Computed values

At the rev-vdW-DF2 level, the reaction CCHC(C)CHCCHC* → CHCCHC(C)CHC* + C* on Ru(10-11) (remark: this method missed its lab check) shows an ETS − EIS, with the adsorbed reactant as initial state of 1.17 eV. According to RPBE//rev-vdW-DF2, the reaction CCO* → CO* + C* on Mo(321) has an ETS − EIS, with the adsorbed reactant as initial state of 0.85 eV. At the RPBE//rev-vdW-DF2 level, the reaction Rh(hfac)(CO)* → Rh(hfac)* + CO* on Rh(111) (hfac: hexafluoroacetylacetonate) shows an ETS − EIS, with the adsorbed reactant as initial state of 0.56 eV. According to r²SCAN+rVV10//rev-vdW-DF2, detachment of CH3NC(CH3)NCH2 from the Ir adatom of Ir(CH3NC(CH3)NCH2)* on Ir(111), with CH3NC(CH3)NCH2 remaining on the surface (remark: the same calculation in rev-vdW-DF2 missed its lab check) has an ETS − EIS, with the adsorbed reactant as initial state of 0.90 eV.